First-principles data

amorphous SiO2 with 4.1 OH per nm², reaction O-H* + Ru(cymene)(chd) → O-Ru(chd)(cymene·H)* (Ru(cymene)(chd) = (1,3-cyclohexadiene)(p-cymene)ruthenium) at a full inhibitor layer of acetic acid (bound by AcOH + OH* → C2H3O2* + H2O; 3.4 per nm²), less one molecule per cell,, 1.45 nm² cell, gas at 10 Pa | transition-state theory on r²SCAN+rVV10 (remark: not checked against measurements; an unconfirmed saddle; one patch of a glass that a learned potential made; the product can fall back, so it assumes a further step that takes 1 s; the slab has a lower form; with estimated vibrations) | log10 of the net rate per site in s⁻¹, ignoring competing reactions (150 °C): -19.1 | log10 of the net rate per site in s⁻¹, ignoring competing reactions (250 °C): -18.5 | log10 of the net rate per site in s⁻¹, ignoring competing reactions (350 °C): -18.2